Calculated properties

[RPBE] in-plane diffusion of Cu in the Σ = 7 (321)[-111] symmetric tilt grain boundary of Au (fcc) (remark: the same calculation in r2SCAN missed its lab check; may depend on the cell's width): change in diffusion activation energy from bulk to boundary (direction of lowest activation energy) = -0.19 eV, activation energy in the easiest direction minus the bulk value, plus the segregation energy = -0.25 eV
[DFT-r2SCAN] O diffusion along the coincidence interface of Mo(110) with Ta-terminated WC-type TaN(0001), matched at 15:14 surface cells, rotated by 0.4°, TaN strained by 1.4% and -0.7% (remark: this method missed its lab check; an idealized interface; the saddle lies below the minimum in this method, so it's no true barrier): change in diffusion activation energy from bulk to boundary (direction of lowest activation energy) = 1.78 eV, activation energy in the easiest direction minus the bulk value, plus the segregation energy = -0.84 eV
[RPBE] Al diffusion along the coincidence interface of Cu(111) with Ta-terminated WC-type TaN(0001), matched at 4:3 surface cells, rotated by 30°, TaN strained by -0.6% and -0.6% (remark: the same calculation in r2SCAN missed its lab check; an idealized interface; may depend on the cell's width): change in diffusion activation energy from bulk to boundary (direction of lowest activation energy) = -0.75 eV, activation energy in the easiest direction minus the bulk value, plus the segregation energy = -0.94 eV
[DFT-PBEsol] Cd diffusion along the Σ9 (221)[1-10] symmetric tilt grain boundary in fcc Cu (remark: the same calculation in r2SCAN missed its lab check; may depend on the cell's width): change in diffusion activation energy from bulk to boundary (direction of lowest activation energy) = -1.05 eV, activation energy in the easiest direction minus the bulk value, plus the segregation energy = -1.44 eV
[DFT-r2SCAN] Ir self-diffusion along the Σ5 (001) twist grain boundary in fcc Ir (remark: this method missed its lab check; may depend on the cell's width): change in diffusion activation energy from bulk to boundary (direction of lowest activation energy) = -2.06 eV
[RPBE] Rh self-diffusion along the coincidence interface of Rh(111) with Si-terminated 3C-SiC(111), matched at 4:3 surface cells, rotated by 30°, SiC strained by 0.7% and 0.7% (remark: the same calculation in r2SCAN missed its lab check; an idealized interface; metastable, as the host can rebuild around the defect; may depend on the cell's width): change in diffusion activation energy from bulk to boundary (direction of lowest activation energy) = -0.59 eV
[RPBE] Mo self-diffusion along the Σ17 (530)[001] symmetric tilt grain boundary in bcc Mo (remark: the same calculation in r2SCAN missed its lab check; may depend on the cell's width): change in diffusion activation energy from bulk to boundary (direction of lowest activation energy) = -1.82 eV
[RPBE] Cu self-diffusion along the coincidence interface of Cu(111) with C-terminated 3C-SiC(-1-1-1), matched at 13:9 surface cells, rotated by 13.9°, SiC strained by -1.4% and -1.4% (remark: the same calculation in r2SCAN missed its lab check; an idealized interface; may depend on the cell's width): change in diffusion activation energy from bulk to boundary (direction of lowest activation energy) = -0.72 eV